Calculated properties

We ran r2SCAN + spin-orbit coupling on B18H16S2 in P21/c and found that its spin splitting of the valence band is 0.00 meV, its valence-band linear Rashba/Dresselhaus spin-splitting coefficient is 0.00 eV Å, its spin splitting Δ_CB is 0.00 meV and its k-linear conduction-band spin-splitting coefficient is 0.00 eV Å.